First-principles data

According to ωB97M-V//ωB97X-D3(BJ), the gas-phase dissociation ZrCl4(NHMe2)⁻ → ZrCl3(NHMe2)⁻ + Cl (remark: not checked against measurements; a ground state's spin is unsure; spin-contaminated) has a D(0 K) of 5.24 eV.
At the ωB97M-V//ωB97X-D3(BJ) level, the gas-phase dissociation BBr3(PMe3)⁻ (in loosely held pieces) → BBr2(PMe3) + Br⁻ (remark: not checked against measurements) shows a D(0 K) of 1.06 eV.
According to ωB97M-V//ωB97X-D3(BJ), the gas-phase dissociation Co(OH)2⁺ → Co(OH)⁺ + OH (remark: not checked against measurements) has a D(0 K) of 2.80 eV.
At the ωB97M-V//ωB97X-D3(BJ) level, the gas-phase dissociation SnMe3(OiPr)⁻ → SnMe3⁻ + OiPr (remark: not checked against measurements; the ion is at best metastable) shows a D(0 K) of 1.69 eV.
At the ωB97M-V//ωB97X-D3(BJ) level, the gas-phase dissociation S(OMe)2⁺ → S(OMe) + OCH3⁺ (rearranged) (remark: not checked against measurements) shows a D(0 K) of 1.75 eV.
At the ωB97M-V//ωB97X-D3(BJ) level, the gas-phase dissociation Zn(allyl)2⁻ (rearranged) → Zn(allyl)⁻ + allyl (remark: not checked against measurements) shows a D(0 K) of 1.19 eV.
According to ωB97M-V//ωB97X-D3(BJ), the reaction Mo(C$_6$H$_6$)$_2$⁺(g) → Mo(C$_6$H$_6$)(g) + C$_6$H$_6$⁺(g) (remark: not checked against measurements) has a D(0 K) of 7.13 eV.
According to ωB97M-V//ωB97X-D3(BJ), the gas-phase dissociation SnCl(NMe2)2⁻ → Sn(NMe2)2 + Cl⁻ (remark: not checked against measurements) has a D(0 K) of 1.46 eV.